DFT results

Formula	Symmetry	experiment	Method	Computed band-gap energy [eV]
tetragonal Ca₃Zn₂	P4/mbm	-	r2SCAN meta-GGA	0.00
orthorhombic Ba₂HfWO₇	Ama2	-	GW (G₀W₀@r2SCAN)	5.03
monoclinic SnWO₄	Cc	SnWO4 (β, cubic, P213): band gap 2.6 eV	DD-r2SCANH with spin-orbit coupling	2.25
orthorhombic TlSnBrF₂	Amm2	-	rev-vdW-DF2	1.23